Calculations on Ti8Si5Ge3 (P2/m) (uniaxial [001] strain of +1%) with PBEsol yield an average volume per atom of 14.8 Å^3/atom.
Calculations on LaZnNO (P4/nmm) with r²SCAN0 yield a computed Eg^dir of 3.565 eV.
With HSEsol, we obtain for GdScO3 (P3m1) a max. atomic spin moment ms of 6.845 μ_B.
Calculations on ScNiSi (Pnma) with PBE yield a ΔEf of -0.89 eV atom⁻¹.
Calculations on LaZn3Si2 (P6/mmm) (started as P63/m) with r2SCAN yield a mass density of 5.975 g/cc, a ⟨dNN⟩ of 2.684 Å, a lattice parameter a of 5.595 Å, a unit cell dimension c of 4.011 Å and a d_min(Zn–any atom) of 2.575 Å.
In experiments on Na0.5Bi0.5TiO3 (alloy, R3c), the optical gap is 3.03 eV (ceramic, direct-gap Tauc plot, UV-visible Tauc plot). With r²SCAN0, we obtain for bismuth sodium titanate (NaBiTi2O6) (C2/m) a computed band gap of 4.98 eV.
With PBEsol, we obtain for Y3CdAlS7 (P6_3) ((0001) in-plane biaxial strain of -0.75%) a computed band gap of 2.08 eV.
Calculations on Au2Ag3In5Bi2 (Cm) with PBEsol yield a mean distance between the Bi site and its first-shell neighbors of 3.392 Å.
With PBE+D3(BJ), we obtain for NbPt2S2Te4 (P3m1) ((0001) in-plane biaxial strain of +1%) an out-of-plane strain ε⊥ for the (0001) orientation of -1.348 %.
Calculations on Mg6S3Te2Se (P31m) with PBE yield an average volume per atom of 27.1 Å^3/atom.
With PBE, we obtain for YLuSe2F2 (R-3m) a conduction-band effective mass of 0.52 m_0.
Calculations on AlCu2InO4 (C2/m) with PBEsol (remark: doubtful) yield a harmonic mean of the directional hole effective masses of 2.801 m_0.